Computed values

| formula | system | method | remark | result |
|---|---|---|---|---|
| Zr(OH)3-NHZr(OH)3 + H3O⁺ acid hydrolysis reaction (aq, Zr–N cleavage, cluster model of oxidized Zr nitride surface) | hydrolysis in 1 M etchant with 3 extra explicit solvent waters | ωB97M-V/SMD//B3LYP-D4 | this method missed its lab check; includes the metal's uptake of water; the metal may hold too few waters; forms with a further bridge, which can be much lower, were left out | electronic energy of the reactant complex relative to the separated reactants -241.5 kJ/mol; electronic energy of the product complex relative to the separated reactants -259.3 kJ/mol |
| the aqueous oxidation of the Si-H bond of Si(NH2)3-H (a cluster model of hydrogen-rich nitride or polysilazane) by H2O2 | 3 further explicit waters, etchant at 1 mol/L, multistep oxidation | ωB97M-V/SMD//B3LYP-D4 | this method missed its lab check | electronic energy of the reactant complex relative to the separated reactants -44.0 kJ/mol; electronic energy of the first intermediate relative to the separated reactants (adduct) -84.7 kJ/mol; electronic energy of the second transition state relative to the separated reactants (H transfer) -56.5 kJ/mol; electronic energy of the second intermediate relative to the separated reactants (adduct) -70.4 kJ/mol; electronic energy of the third transition state relative to the separated reactants (Si-O forms) -24.1 kJ/mol; electronic energy of the third intermediate relative to the separated reactants (adduct) -27.2 kJ/mol |
| hydrolysis of the Si–O bond in the SiO2 cluster model Si(OSiH3)2(OH)-OSiH3 by H2O in aqueous solution | +3 explicit H2O, pure H2O, associative | ωB97M-V/SMD//B3LYP-D4 | this method missed its lab check | electronic energy of the reactant complex relative to the separated reactants -35.9 kJ/mol; electronic energy of the first transition state relative to the separated reactants (Si-O forms) -7.6 kJ/mol; electronic energy of the first intermediate relative to the separated reactants (adduct) -9.1 kJ/mol; electronic energy of the second transition state relative to the separated reactants (H transfer) 18.0 kJ/mol; electronic energy of the second intermediate relative to the separated reactants (adduct) 10.3 kJ/mol; electronic energy of the third transition state relative to the separated reactants (H transfer) 15.8 kJ/mol |
| aqueous cleavage of the Al-N bond of [Al(OH)3-NH2]⁻ (a cluster model of AlN in an alkali) by H2O2 (keeping its O-O bond) | 3 extra explicit H2O, [etchant] = 1 M, incoming ligand coordinates to the metal first | ωB97M-V/SMD//B3LYP-D4 | this method missed its lab check; includes the metal's uptake of water; the metal may hold too few waters | electronic energy of the reactant complex relative to the separated reactants -130.6 kJ/mol; electronic energy of the first transition state relative to the separated reactants (Al-O forms) -79.7 kJ/mol; electronic energy of the intermediate relative to the separated reactants (with the bond whole and a new group other than water on the metal) -133.8 kJ/mol; electronic energy of the second transition state relative to the separated reactants (Al-N breaks) -104.3 kJ/mol; electronic energy of the product complex relative to the separated reactants -122.1 kJ/mol |
| Ge–Ge bond oxidation in GeH(GeH3)F-GeH3 (a germanium cluster model) by H2O2 in aqueous solution | 3 additional explicit water molecules, 1 M etchant, stepwise oxidation | ωB97M-V/SMD//B3LYP-D4 | this method missed its lab check | electronic energy of the reactant complex relative to the separated reactants -30.7 kJ/mol; electronic energy of the first transition state relative to the separated reactants (Ge-O forms and 2 H transfers) 16.2 kJ/mol; electronic energy of the intermediate relative to the separated reactants (adduct) 13.3 kJ/mol; electronic energy of the second transition state relative to the separated reactants (2 Ge-O bonds form, Ge-Ge breaks and O-O breaks) 79.2 kJ/mol; electronic energy of the product complex relative to the separated reactants -407.9 kJ/mol |
| aqueous oxidation of the Ge-Ge bond of GeH3-GeH3 (a cluster model of germanium) by peracetic acid | etchant conc. 1 M, single-step oxidation, 3 added explicit H₂O | ωB97M-V/SMD//B3LYP-D4 | this method missed its lab check | electronic energy of the reactant complex relative to the separated reactants -27.2 kJ/mol; electronic energy of the product complex relative to the separated reactants -391.3 kJ/mol |
| In-As bond oxidation in an aqueous medium with H2O2 as the oxidizing agent (InAs represented by an In(OH)2(H2O)-AsH2 cluster) | 3 additional explicit water molecules, 1 M etchant, stepwise oxidation | ωB97M-V/SMD//B3LYP-D4 | this method missed its lab check; includes the metal's uptake of water; the metal may hold too few waters | electronic energy of the reactant complex relative to the separated reactants -77.3 kJ/mol; electronic energy of the first intermediate relative to the separated reactants (with the bond whole and no new group other than water on the metal after the oxidant has split) -317.2 kJ/mol; electronic energy of the second transition state relative to the separated reactants (2 H transfers) -295.3 kJ/mol; electronic energy of the second intermediate relative to the separated reactants (with the bond whole and no new group other than water on the metal after the oxidant has split) -328.7 kJ/mol; electronic energy of the third transition state relative to the separated reactants (In-As breaks) -310.9 kJ/mol; electronic energy of the product complex relative to the separated reactants -343.7 kJ/mol |
| the aqueous cleavage of the In-P bond of In(OH)2(H2O)-PH2 (a cluster model of InP) by HF | no further explicit waters, etchant at 1 mol/L, a path on which the metal first binds the new group | ωB97M-V/SMD//B3LYP-D4 | this method missed its lab check; includes the metal's uptake of water; the metal may hold too few waters | electronic energy of the reactant complex relative to the separated reactants -72.1 kJ/mol; electronic energy of the first transition state relative to the separated reactants (2 H transfers) 26.6 kJ/mol; electronic energy of the first intermediate relative to the separated reactants (with the bond whole and no new group other than water on the metal) -7.3 kJ/mol; electronic energy of the second transition state relative to the separated reactants (In-F forms and H transfer) 3.7 kJ/mol; electronic energy of the second intermediate relative to the separated reactants (with the bond whole and a new group other than water on the metal) -43.1 kJ/mol; electronic energy of the third transition state relative to the separated reactants (In-P breaks) -21.8 kJ/mol |
| the aqueous cleavage of the Si-N bond of Si(NH2)3-N(SiH3)2 (a cluster model of silicon nitride) by OH⁻ | 3 further explicit waters, etchant at 1 mol/L, associative path | ωB97M-V/SMD//B3LYP-D4 | this method missed its lab check | electronic energy of the reactant complex relative to the separated reactants -32.3 kJ/mol; electronic energy of the first transition state relative to the separated reactants (Si-O forms) -8.0 kJ/mol; electronic energy of the intermediate relative to the separated reactants (adduct) -48.9 kJ/mol; electronic energy of the second transition state relative to the separated reactants (Si-N breaks) -22.6 kJ/mol; electronic energy of the product complex relative to the separated reactants -85.6 kJ/mol |
| breaking of the Si-N bond by OH⁻(aq) in SiN_x modeled as the cluster Si(NH2)F2-NH2 | 3 additional explicit water molecules, 1 M etchant, associative mechanism | ωB97M-V/SMD//B3LYP-D4 | this method missed its lab check | electronic energy of the reactant complex relative to the separated reactants -27.5 kJ/mol; electronic energy of the first transition state relative to the separated reactants (Si-O forms and H transfer) -17.3 kJ/mol; electronic energy of the first intermediate relative to the separated reactants (adduct) -122.2 kJ/mol; electronic energy of the second transition state relative to the separated reactants (H transfer) -89.4 kJ/mol; electronic energy of the second intermediate relative to the separated reactants (adduct) -100.0 kJ/mol; electronic energy of the third transition state relative to the separated reactants (Si-N breaks and H transfer) -78.1 kJ/mol |
| aqueous cleavage of the Si-N bond of Si(NH2)3-NH2 (a cluster model of silicon nitride) by H2O2 (keeping its O-O bond) | 3 additional explicit water molecules, 1 M etchant, associative mechanism | ωB97M-V/SMD//B3LYP-D4 | this method missed its lab check | electronic energy of the reactant complex relative to the separated reactants -49.9 kJ/mol; electronic energy of the first transition state relative to the separated reactants (Si-O forms) -5.4 kJ/mol; electronic energy of the intermediate relative to the separated reactants (adduct) -78.9 kJ/mol; electronic energy of the second transition state relative to the separated reactants (Si-N breaks) -51.6 kJ/mol; electronic energy of the product complex relative to the separated reactants -119.3 kJ/mol |
| splitting of the silicon–hydrogen bond of Si(SiH3)(OH)2–H (a cluster mimicking silicon) by the F⁻ anion in water | 3 additional explicit water molecules, 1 M etchant, associative mechanism | ωB97M-V/SMD//B3LYP-D4 | this method missed its lab check | electronic energy of the reactant complex relative to the separated reactants -59.0 kJ/mol; electronic energy of the first transition state relative to the separated reactants (Si-F forms) -38.7 kJ/mol; electronic energy of the first intermediate relative to the separated reactants (adduct) -46.3 kJ/mol; electronic energy of the second transition state relative to the separated reactants (Si-H breaks) -2.7 kJ/mol; electronic energy of the second intermediate relative to the separated reactants (with the bond broken and a new group on the center) -2.4 kJ/mol; electronic energy of the third transition state relative to the separated reactants (H transfer) 8.0 kJ/mol |
| aqueous-phase reaction in which H2O2 oxidizes the Ge-H bond of a Ge(SiH3)3-H cluster used to model SiGe | etchant conc. 1 M, single-step oxidation, 3 added explicit H₂O | ωB97M-V/SMD//B3LYP-D4 | this method missed its lab check | electronic energy of the reactant complex relative to the separated reactants -20.7 kJ/mol; electronic energy of the product complex relative to the separated reactants -383.6 kJ/mol |
| cleavage of the Si–C bond in Si(CH3)3-CH3, a molecular model of low-k organosilicate glass, by the F⁻ ion in water | 3 extra explicit H2O, [etchant] = 1 M, direct route, no adduct | ωB97M-V/SMD//B3LYP-D4 | this method missed its lab check | electronic energy of the reactant complex relative to the separated reactants -24.5 kJ/mol; electronic energy of the transition state relative to the separated reactants (Si-F forms, Si-C breaks and 2 H transfers) 135.8 kJ/mol; electronic energy of the product complex relative to the separated reactants -53.0 kJ/mol |
| reaction of the F⁻ anion with In(OH)F(H2O)–NHIn(OH)2(H2O) (model compound for InN) that cleaves the In–N linkage in water | 3 extra explicit H2O, [etchant] = 1 M, incoming ligand coordinates to the metal first | ωB97M-V/SMD//B3LYP-D4 | this method missed its lab check; includes the metal's uptake of water; the metal may hold too few waters; forms with a further bridge, which can be much lower, were left out | electronic energy of the reactant complex relative to the separated reactants -109.2 kJ/mol; electronic energy of the first transition state relative to the separated reactants (In-F forms) -82.6 kJ/mol; electronic energy of the intermediate relative to the separated reactants (with the bond whole and a new group other than water on the metal) -123.3 kJ/mol; electronic energy of the second transition state relative to the separated reactants (In-N breaks) -56.2 kJ/mol; electronic energy of the product complex relative to the separated reactants -112.6 kJ/mol |
| aqueous-phase rupture of the Ge–O linkage in Ge(OH)3-OSi(OH)3, a cluster mimicking the oxide on SiGe, by the HF2⁻ anion | 3 additional explicit water molecules, 1 M etchant, associative mechanism | ωB97M-V/SMD//B3LYP-D4 | this method missed its lab check | electronic energy of the reactant complex relative to the separated reactants -75.7 kJ/mol; electronic energy of the first transition state relative to the separated reactants (Ge-F forms) -64.6 kJ/mol; electronic energy of the intermediate relative to the separated reactants (adduct) -89.8 kJ/mol; electronic energy of the second transition state relative to the separated reactants (Ge-O breaks and H transfer) -66.3 kJ/mol; electronic energy of the product complex relative to the separated reactants -103.6 kJ/mol |